Computed values

crystal	space group	theory	remark	ρph(295 K) [μΩ·cm]	carrier mean free path of the electrons at 295 K, as the ρλ product over the electron-phonon resistivity [nm]
ZrCu2Cd	Fm-3m	RPBE + Boltzmann transport with electron-phonon scattering	the same calculation in r2SCAN missed its lab check	18.2	8.95